Calculated properties

| Crystal | Symmetry | Case | Theory | Remark | Result | experimental value |
|---|---|---|---|---|---|---|
| CuPt | P4/mmm | - | DFT-r2SCAN | doubtful | electronic density of states near the Fermi level (within about 0.4 eV) 0.762 states/eV per atom | - |
| EuS | Fm-3m | (001) surface, 8.6 Å film | DFT-PBEsol | - | nearest-neighbor distance averaged over all atoms 2.823 Å; slab thickness d between the centres of the outermost atoms 5.798 Å; min. internuclear distance 2.787 Å | - |
| 4H-SnS2 | - | freestanding sheet, number of layers: 4 | PET-OMat-S+D3(BJ) (machine-learned potential) | - | cleaving energy 0.33 J/m2 | - |
| SnO2 | P3221 | (0001) face, 6.4 Å thick layer | HSE06@PBE | - | calculated energy band gap 2.86 eV | bulk SnO2 (P42/mnm): band gap = 3.5 eV (approximate) |
| In6TeSSe4 | Cm | - | SevenNet-l3i5+D3(BJ) (machine-learned potential) | - | heat of formation -0.47 eV per atom | - |
| Ga3AsSb2 | I-4m2 | neutral Sb-on-Ga antisite (next to 4 Sb), 30-atom cell, from the pure elements | DFT (LDA) | doubtful: it includes the strain energy of another functional's geometry | defect formation energy 1.71 eV | - |
| PbCdSSe | R3m | (11-20) surface, 4.0 Å film | DFT (LDA) | - | E_vac − E_VBM 5.32 eV | - |
| PbZnO2 | P4mm | freestanding sheet, number of layers: 3 | rVV10 | doubtful: the gap is so narrow that the bands may be crossed or inverted | calculated energy band gap 0.03 eV | - |
| In2Ga2As3Sb | R3m | (11-20) face, 10.6 Å thick layer | DFT-r2SCAN | - | CBM depth below vacuum 4.04 eV | - |
| GaBSb2 | R3m | (11-20) face, 8.0 Å thick layer | DFT-r2SCAN | doubtful: it includes the strain energy of another functional's geometry | surface energy per unit area 0.51 J/m2 | - |
| hexagonal La2O3 | P-3m1 | (11-20) face, 3.9 Å thick layer | DFT-PBEsol | - | E_vac − E_VBM 4.09 eV | - |
| Al6As2PSb3 | Cm | - | PET-OMat-S (machine-learned potential) | - | heat of formation -0.29 eV per atom | - |
| ordered Sn0.5Si0.5O2 | C2 | (100) face, 9.9 Å thick layer | DFT-r2SCAN | doubtful: the gap is so narrow that the bands may be crossed or inverted | calculated lowest direct band-gap energy E_dir 0.022 eV | - |
| SbVO4 | P4/nbm | - | DFT-PBEsol | - | ρ_calc 5.638 g/cm^3; nearest-neighbor distance averaged over all atoms 1.850 Å; a-axis lattice constant 5.400 Å; c-axis length 4.782 Å; mean separation ⟨d⟩ between antimony and its 8 closest neighbors 2.356 Å | SbVO4 (P42/mnm): density = 5980 kg/m³ |
| Nb2WCrN2 | P4mm | - | DFT-PBE | - | softest optical mode frequency at q = 0 (negative if unstable) 123.8 cm^-1 | - |
| HfTiN | Pmn21 | (100) face, 7.8 Å thick layer | SevenNet-l3i5 (machine-learned potential) | - | surface energy per unit area 1.62 J/m2 | - |